First-principles data

Calculations on CuGaCl4 (space group I-4) with DFT-PBE yield a ΔEf of -0.95 eV/atom.
Calculations on LiMg2PS (space group P3m1) with DFT-r2SCAN yield a D_calc of 2.18 g cm⁻³ and a decomposition energy ΔEd (compound minus competing phases) of 64 meV/atom.
Calculations on CsCoS2 (space group Cmcm) with DFT-r2SCAN yield a maximum on-site magnetic moment of 2.16 μB, a magnetisation μ0M of 0.00 T and an energy of the lowest non-ferromagnetic order relative to the ferromagnetic state of -338 meV per magnetic atom.
Calculations on Li2MnO2 (space group P-3m1) with r2SCAN+rVV10 yield a ΔEf of -1.96 eV/atom.